Nb3Ni20C6 (Fm-3m) by DFT-PBE => magnetic moment 0.00 μB/atom
ZrTi2N3 (I4/mmm) by DFT-PBEsol => C33 569.8 GPa, C44 141.7 GPa
ordered Ge0.5Si2.5N4 (I-4), biaxially strained by +0.8% in the (001) plane by HSE06@PBE => theoretical band gap E_g 5.10 eV
Cd3F2Br4 (I4/mmm), biaxially strained by +2.4% in the (001) plane by HSE06@PBE => theoretical minimum vertical band gap 2.837 eV
Li8GeO6 (R-3) by SevenNet-0+D3(BJ) (machine-learned potential) => Voigt–Reuss–Hill shear modulus 62.57 GPa, E_VRH 158.1 GPa, C11 195.9 GPa, C12 83.14 GPa, C13 63.21 GPa, C33 193.2 GPa
Zn3GeSSe2Te (Pm) by DFT-PBE => cell volume per atom 24.4 Å³ per atom
ZnGa6SiN8 (P-42m), shear strain of +3.6% between the [110] and [001] directions by HSE06@PBE => theoretical minimum vertical band gap 3.053 eV
In6ScBN8 (P-42m) by MACE-MPA-0 (machine-learned potential) => C44 64.25 GPa
OsGe (P213), biaxially strained by +0.8% in the (111) plane by DFT-PBEsol => theoretical minimum vertical band gap 0.372 eV
Sc7InN8 (Cmmm) by PET-OMAD-S (machine-learned potential) => Voigt–Reuss–Hill shear modulus 142.9 GPa, E_VRH 345.2 GPa
MoMnHgAl9 (P-6m2) by MACE-MPA-0 (machine-learned potential) => C44 8.72 GPa
EuPt4In4 (P63/mmc) by PBE+U => cell volume per atom 21.4 Å³ per atom
Pb4C3Ge (P3m1) by DFT (LDA) (remark: doubtful: it includes the strain energy of another functional's geometry) => E_form 1.30 eV per atom
InGaTe2 (P-6m2) by PET-OMat-S+D3(BJ) (machine-learned potential) => lowest q = 0 optical phonon frequency ν_opt (minus sign if imaginary) 20.86 1/cm
InSbO2 (R-3m) by DFT-PBEsol => volumetric mass density 6.807 g/cm³, average distance from each atom to its closest neighbor 2.450 angstrom, cell length a 3.430 angstrom, c-axis lattice parameter 19.29 angstrom, average nearest-neighbor distance at the 6-coordinate Sb site 2.333 angstrom
Sc8AlInN10 (R-3m), at 3 GPa by DFT-PBEsol => theoretical band gap E_g 0.22 eV